{"formula": "NaPbYO3", "sg": "P21/m", "xc": "r²SCAN+rVV10", "field gradient Vzz (Y) [×10²¹ V/m²]": 7.93, "field gradient's asymmetry (Y)": 0.39}
{"formula": "Ni2PaAcSi2", "sg": "P-3m1", "xc": "DFT (r2SCAN)", "field gradient Vzz (Ac) [×10²¹ V/m²]": -35.7, "field gradient's asymmetry (Ac)": 0.00, "field gradient Vzz (Ni) [×10²¹ V/m²]": 6.77, "field gradient's asymmetry (Ni)": 0.00, "quadrupole coupling size (Ni) [MHz]": 26.5, "highest NQR line (Ni) [MHz]": 13.3}